DFT results

Calculations on Sc$_2$PCl$_2$ [P-3m1] with r²SCAN yield a surface energy of the most stable facet and termination of 0.02 J/m^2 and a work function Φ for the most stable facet and termination of 4.27 eV. With r²SCAN, we obtain for Ru$_5$TaSi$_4$ [P4/mmm] a density of 10.20 g cm⁻³, a decomposition energy ΔE$_d$ (compound minus competing phases) of 18 meV per atom, a cohesive energy per atom of 6.43 eV atom⁻¹ and a DOS at E$_F$ of 0.35 per eV per atom. With HSE06, we obtain for AuS$_2$Br [C222$_1$] a computed VBM–CBM gap of 1.47 eV. Calculations on the (110) face of L21 InTiCu$_2$ with r²SCAN yield a surface energy γ of 1.54 J/m^2. With r2SCAN+rVV10, we obtain for AlSc$_3$O$_6$ [R-3] a density of 3.92 g cm⁻³, a decomposition energy ΔE$_d$ (compound minus competing phases) of -1 meV per atom and a cohesive energy per atom of 7.13 eV atom⁻¹. With a hydrogen-like model (on r2SCAN+rVV10's band mass), we obtain for Zr on Bi's site in Bi4As2Se3 [P-3m1] (remark: a hydrogen-like estimate) a HSE06 donor ionization energy of 0.00 eV and a deepest defect level from the nearest band edge (HSE06) of 0.00 eV. Calculations on CaFe3Ti4O12 [Im-3] with r2SCAN+U yield an O vacancy formation energy E$_{vac}$ at the surface of 5.05 eV. Calculations on Zr2CuGe2 [C2/m] with r²SCAN yield a mean atomic volume of 17.2 Å^3/atom. With the study of doping limits (r2SCAN+rVV10, against HSE06's band edges), we obtain for Sb2Se2S [Pnma] a p-type doping limit relative to the valence band maximum of 0.19 eV, an n-type pinning energy below the CBM of 0.34 eV and a lower of the n-type and p-type doping limits of 0.19 eV. With r2SCAN, harmonic, we obtain for KCu2VSe4 [Ama2] a minimum optical phonon frequency at q = 0 (r2SCAN, imaginary given as negative) of 30 cm^-1, a frequency of the top phonon branch at Γ at the r2SCAN level, ignoring LO-TO splitting of 379 cm^-1, a softest cell-doubling zone-boundary phonon in r2SCAN (imaginary frequencies given as negative) of 10 cm^-1, a max. imag. phonon freq. (r2SCAN, listed as negative, 0 if none) of 0 cm^-1, a maximum phonon energy ħω_max (r²SCAN) of 382 cm^-1 and a first moment of the normalized r2SCAN phonon density of states of 157 cm^-1. With r²SCAN, we obtain for the (100) surface of LiSc4O5 [I4/m] a surface energy γ of 1.49 J/m^2. With HSE06, we obtain for Ta$_3$CuO$_8$ [P2$_1$/c] a computed minimum vertical gap between the valence and conduction bands of 2.35 eV and a computed band gap with SOC of 2.21 eV. Calculations on Ni$_4$YP$_2$ [P4$_2$/mnm] with r²SCAN yield a magnetic moment of 0.00 μB per atom. With r²SCAN, we obtain for the (100) face of InSc$_3$O [Pm-3m] a r2SCAN E$_{ads}$(N$_2$, molecular) of -4.56 eV. Calculations on SiSeS [P2$_1$/c] with HSE06 with spin-orbit coupling yield a HSE06 direct–fundamental gap difference including SOC of 0.02 eV and a HSE06 band gap reduction due to spin-orbit coupling of 0.01 eV. With the study of a defect (r2SCAN, against HSE06's band edges), we obtain for the point defect Na$_\text{i}$ in BeGeN$_2$ [Pna2$_1$] a defect formation energy at mid-gap under the most favorable growth conditions of 5.26 eV and an interstitial formation energy at mid-gap (elemental reference) of 4.84 eV. Calculations on Cu$_2$LiF$_5$ [Cmcm] with r²SCAN yield a density of 3.98 g cm⁻³, a decomposition energy ΔE$_d$ (compound minus competing phases) of 49 meV per atom and a cohesive energy per atom of 3.84 eV atom⁻¹. With r²SCAN, we obtain for the (111) face of CuNiZr$_2$ [P2$_1$/m] (no spin) a work function of 3.84 eV. Calculations on Ga$_7$InN$_8$ [Cm] with r²SCAN yield a density of 6.23 g cm⁻³, a decomposition energy ΔE$_d$ (compound minus competing phases) of 29 meV per atom and a cohesive energy per atom of 4.32 eV atom⁻¹. Calculations on MgB$_{12}$C$_2$ [Pm] with r²SCAN yield a B$_0$ of 205 GPa. Calculations on the (221) face of L12 GaFe$_3$ with r²SCAN yield a surface energy γ of 2.21 J/m^2. Calculations on GaNb$_4$C$_3$ [P6$_3$/mmc] with r²SCAN yield a mean atomic volume of 12.9 Å^3/atom. Calculations on the (130) face of TmKBr$_4$ [C2/c] with r2SCAN+rVV10 (remark: perhaps lowered by a distortion) yield a surface energy γ of 0.14 J/m^2. With HSE06, we obtain for In17Mo3AsO36 [P1] a mean atomic volume of 12.3 Å^3/atom. Calculations on Sc$_6$Sb$_5$Te [C2/m] with r2SCAN+rVV10 yield a Wulff shape elongation of 1, a particle flatness (Wulff model) of 1, a surface energy weighted by Wulff facet area fractions of 0.697 J/m^2, a formation energy ΔE$_f$ for a 5 nm crystallite of -1.026 eV atom⁻¹ and a Wulff crystal sphericity of 0.81. With r2SCAN+rVV10, we obtain for ZnCu$_2$GeTe$_3$S [Cm] a shear modulus μ of 28 GPa and an elastic modulus (E) of 74 GPa. With HSE06, we obtain for Cd2OS [I-42d] a mean atomic volume of 20.3 Å^3/atom. With B3LYP, we obtain for InMg$_{31}$Ge$_{16}$ [I-43m] a magnetic moment of 0.00 μB per atom. With DD-r2SCANH with spin-orbit coupling, we obtain for LaSeS [P2$_1$/c] a DD-r2SCANH minimum direct gap minus fundamental gap of 1.25 eV. With r²SCAN, we obtain for AgTa2Te4 [Pm] a shear modulus μ of 25 GPa and an elastic modulus (E) of 65 GPa. Calculations on the (101) surface of Ta2Ni5 [Ibam] (no spin) with r²SCAN yield a work function of 4.77 eV. With r²SCAN, we obtain for the (31-1) surface of Hf4C3 [C2/m] (remark: on (31−1), O next to Hf, H to C) a r²SCAN co-adsorption energy of adjacent H$_2$O fragments of -1.90 eV.